Simulation summary

1. α-Al2O3 (space group R-3c), Ga on Al's site next to a vacancy of Al, charge -3: r²SCAN (remark: such values missed their lab check, which had only other elements) Al 2p initial-state CLS (binding-energy scale, perfect-crystal reference) of one atom at a distance of 0.9 Å from the defect centre -1.04 eV, Al 2p initial-state CLS (binding-energy scale, perfect-crystal reference) of one atom at a distance of 3.8 Å from the defect centre -1.70 eV, Al 2p initial-state CLS (binding-energy scale, perfect-crystal reference) of one atom at a distance of 5.0 Å from the defect centre -1.62 eV